Computed values

gas-phase abstraction Ru(EtCp)2 + OH → Ru(cyclo[C(CHCH3)CHCHCHCH])(EtCp) + H2O
functional: ωB97X-D3(BJ)
reacting C-H bond length in reactant 1: 1.10 angstrom
first-reactant Mayer bond order for the C–H bond that undergoes reaction: 0.94
atomic charge of Ru in the first reactant from Hirshfeld population analysis: 0.30 e
Hirshfeld charge of the reaction-site C atom in the first reactant: -0.07 e

gaseous SiH(CH3)3
functional: PBE0-D3(BJ)
C-H bond distance: 1.09 angstrom
Si-C bond distance: 1.87 angstrom
Si-H bond distance: 1.49 angstrom

transition state of the gas-phase oxidative addition WCp2 + CH4 → WH(CH3)Cp2, triplet path
functional: ωB97X-D3(BJ)
length of the breaking C–H bond: 1.36 angstrom
Mayer bond order (MBO) of the C–H bond being broken: 0.44
forming W–C bond length: 2.33 angstrom
Mayer bond order of the incipient W···C bond: 0.56
forming W–H bond length: 1.74 angstrom
Mayer bond order of the incipient W···H bond: 0.54

product complex (PC) of Si(OCH$_3$)$_3$(CH$_2$CH$_2$CH$_3$)(g) + Si(O)(OSiH$_3$)$_3$(g) → Si(OCH$_3$)$_3$(CH$_2$CHCH$_3$)(g) + Si(OH)(OSiH$_3$)$_3$(g), doublet; second reactant: a molecular model of a non-bridging oxygen, which is an Si-O radical; surface modeled: silica
functional: ωB97X-D3(BJ)
d(C–H) for the bond broken by the reaction: 3.79 angstrom
MBO of the C–H bond that breaks in the reaction: 0.00
r_O–H (bond formed during the reaction): 0.98 angstrom
Mayer bond order of the new O–H bond made by the reaction: 0.91